Simulation summary

RPA, on RPBE's structures gives Mo₃Ta₂(001) surface [I4/mmm] (sites: 1) a RPA adsorption energy of H of -0.78 eV.
r2SCAN+rVV10 predicts that PbTe₂(111) surface [I4/mcm] has a work function φ of 4.92 eV.
DFT (r2SCAN) predicts that Tl₄Sm₅ [P6₃/mcm] has a calculated density of 9.88 g/cm3, an energy relative to competing phases of 13 meV atom⁻¹ and a N(EF) of 0.65 per eV per atom.
r2SCAN+U+rVV10 gives cubic SrF₂ [Fm-3m] a calculated density of 4.36 g/cm3. Experiment gives it a density of 4.24 g/cm³ (293 K).
hybrid DFT (HSE06) gives ZrGeTe₃ [Pnma] a theoretical smallest valence-to-conduction band separation at the same k-point of 0.45 eV and a theoretical band gap including spin-orbit coupling of 0.30 eV.
DFT (r2SCAN) predicts that Al₄Fe₃Mn [P4/mmm] has a magnetic moment of 0.07 μB/atom.
DFT (r2SCAN) gives MgSb₄O₈ [P-1] a calculated density of 5.66 g/cm3, an energy relative to competing phases of 257 meV atom⁻¹ and a crystal binding energy relative to isolated atoms of 4.14 eV/atom.
DFT (r2SCAN) predicts that the (310) surface of Ta2PtBe2 [P4/mbm] has a work function φ of 4.59 eV.
r2SCAN+U gives MoHf₇Cr₈F₄₈ [I4/mmm] (remark: the magnetic order is undecided) a maximum atomic magnetic moment μ_max of 3.16 μ_B, a saturation magnetisation μ_0M_s of 0.03 T, a magnitude of the spin polarisation P at the Fermi energy of 12 % and an energy gain of the FM state over the most stable alternative spin configuration of -10 meV per magnetic atom.
DFT (r2SCAN) predicts that the (11-20) surface of VMnFe4Si2 [R-3m] has a work function φ of 4.73 eV.
DFT (r2SCAN) predicts that a v(N)⁰ center in SnTi₃N₂ [P6₃/mmc] (at the N-rich extreme) has a defect formation energy of 3.25 eV.
a hydrogen-like model (on r2SCAN+rVV10's band mass) gives Li on Zn's site in HgZn3Se4 [Pmn21] (remark: a hydrogen-like estimate) an acceptor energy level EA measured from the top of the valence band of 0.06 eV and a deepest defect transition level, from the nearer of the VBM and CBM of 0.06 eV.